PBEsol on rescaled r²SCAN geometries predicts that a free-standing 0.73 nm thick (111) film of Mo (Im-3m) (8 atomic layers, with 5.8 F atoms/nm² adsorbed in an ordered layer on the top face, 300 K, current along [10-1]) (remark: not checked against measurements) has a ballistic conductance per width of 5.55 G₀/nm, a ballistic conductance per cross-sectional area of 0.595 ×10¹⁵ S/m², a ratio to the bulk's ballistic conductance per area of 0.482, a ratio to the bulk's conductivity (at the same constant relaxation time) of 0.136 and a ratio to the clean film's ballistic conductance (along the same crystal direction) of 0.781.
PBEsol + non-self-consistent spin-orbit coupling on rescaled r²SCAN geometries predicts that a self-supporting film (orientation (111), thickness 1.78 nm) of iridium (Fm-3m, no. 225) (slab of 8 atomic layers, ordered N adlayer (7.8 atoms/nm²) on the top surface, 300 K, transport along [10-1]) (remark: not checked against measurements) has a ballistic conductance per width (Fermi level shifted by -0.2 eV) of 30.4 G₀/nm, a ballistic conductance per width (Fermi level shifted by -0.1 eV) of 31.1 G₀/nm, a ballistic conductance per width (Fermi level shifted by +0.1 eV) of 30.0 G₀/nm and a ballistic conductance per width (Fermi level shifted by +0.2 eV) of 29.9 G₀/nm.
RPBE on rescaled r²SCAN geometries predicts that a self-supporting film (orientation (100), thickness 2.28 nm) of rhodium (Fm-3m, no. 225) (12 ML, T = 300 K, I ∥ [011]) (remark: not checked against measurements) has a ballistic conductance per width of 52.8 G₀/nm, a ballistic conductance per cross-sectional area of 1.77 ×10¹⁵ S/m², a ratio to the bulk's ballistic conductance per area of 0.783 and a ratio to the bulk's conductivity (at the same constant relaxation time) of 0.605.
RPBE on rescaled r²SCAN geometries predicts that a self-supporting film (orientation (111), thickness 0.62 nm) of copper (Fm-3m, no. 225) (slab of 3 atomic layers, ordered O adlayer (9 atoms/nm²) on the top surface, 300 K, transport along [1-21]) (remark: not checked against measurements; functionals differ widely on its moments) has a ballistic conductance per width (Fermi level shifted by -0.2 eV) of 5.70 G₀/nm, a ballistic conductance per width (Fermi level shifted by -0.1 eV) of 6.68 G₀/nm, a ballistic conductance per width (Fermi level shifted by +0.1 eV) of 6.65 G₀/nm and a ballistic conductance per width (Fermi level shifted by +0.2 eV) of 6.70 G₀/nm.
RPBE on rescaled r²SCAN geometries gives a free-standing 0.64 nm thick (0001) film of Ru (P63/mmc) (3 atomic layers, 300 K, current along [11-20]) (remark: not checked against measurements) a ballistic conductance per width of 13.4 G₀/nm, a ballistic conductance per cross-sectional area of 1.61 ×10¹⁵ S/m², a ratio to the bulk's ballistic conductance per area of 1.12 and a ratio to the bulk's conductivity (at the same constant relaxation time) of 0.959.
RPBE on rescaled r²SCAN geometries gives a free-standing 1.9 nm thick (110) film of RuAl (Pm-3m) (9 atomic layers, with 7.9 H atoms/nm² adsorbed in an ordered layer on the top face, 300 K, current along [001]) (remark: not checked against measurements; a slightly lower magnetic state may exist) a ballistic conductance per width (Fermi level shifted by -0.2 eV) of 27.8 G₀/nm, a ballistic conductance per width (Fermi level shifted by -0.1 eV) of 28.9 G₀/nm, a ballistic conductance per width (Fermi level shifted by +0.1 eV) of 24.8 G₀/nm and a ballistic conductance per width (Fermi level shifted by +0.2 eV) of 22.9 G₀/nm.
RPBE on rescaled r²SCAN geometries gives a self-supporting film (orientation (0001), thickness 1.75 nm) of molybdenum phosphide (P-6m2, no. 187) (11 atomic layers thick, Mo-terminated top and bottom, top side covered with 5.5 ordered H adatoms per nm², current in the [11-20] direction at 300 K) (remark: not checked against measurements) a ballistic conductance per width of 12.3 G₀/nm, a ballistic conductance per cross-sectional area of 0.544 ×10¹⁵ S/m², a ratio to the bulk's ballistic conductance per area of 0.900, a ratio to the bulk's conductivity (at the same constant relaxation time) of 0.512 and a ratio to the clean film's ballistic conductance (along the same crystal direction) of 0.912.